Computed values

fluorinated monoclinic HfO2(-111) surface (18.3 F/nm²), C atom (bonded to O and Co; C-O 1.17 Å, C-Co 1.72 Å) of intact adsorbed dicobalt hexacarbonyl tert-butylacetylene, surface coverage 0.76 nm⁻² / r2SCAN on r2SCAN+rVV10 geometries (remark: the surface is metastable, as it has a lower form; a bond of the surface opens; less sure, as electrons probably drifted into a level that the hole pulls down) / Bader charge on C in the core-hole state, including the charge of the hole: 0.36 e / ΔN_Bader of the adsorbate (core-hole state minus ground state, overestimates charge transfer): 0.06